Computed values

| Formula | Symmetry | Case | Method | Result |
|---|---|---|---|---|
| WMo | Cmme | - | r²SCAN | density of states within about 0.2 eV of the Fermi level 0.488 states/eV per atom; mean Fermi velocity 7.488 10⁵ m/s |
| tetragonal Zr$_2$MoAu | P4/mmm | - | r²SCAN | calculated band gap 0.0 eV |
| SrPd2Pb2 | P4/nmm | on the lattice of SrPd2Sn2 | r²SCAN | mean distance to the nearest neighbour 2.826 Å; mean distance from the Pb site to its first shell of neighbours 2.694 Å |
| tetragonal Mo$_2$CrRhN | P4/mmm | - | GGA-PBEsol | net magnetic moment 0.1 μB per atom |
| Al2PN | Amm2 | - | r2SCAN+rVV10 | volume 15 Å³ per atom |
| tetragonal CsCuC$_2$ | P4$_2$/mmc | - | r²SCAN | elastic constant C33 20.54 GPa; elastic constant C44 2.16 GPa; Poisson's ratio (Hill average) 0.324 |
| monoclinic C$_4$H$_9$NO$_4$Te | Pc | - | HSE06+D3 | mean distance from the Te site to its 2 nearest neighbours 2.127 Å |
| CsKInBi | R3m | at 1.5 GPa | HSE | lattice constant a 5.199 Å; lattice constant c 20.73 Å; density 5.089 g/cm³; mean distance to the nearest neighbour 3.351 Å; shortest distance from Cs to its first shell of neighbours 3.579 Å; longest distance from Cs to its first shell of neighbours 3.805 Å |